DFT results

Crystal, Method, Remark, Segregation energy from its most stable site in bulk Ru (negative if bound) [eV]
Re migration along the hcp Ru (10-12)[1-210] symmetric tilt GB, RPBE, the same calculation in r2SCAN missed its lab check, -0.05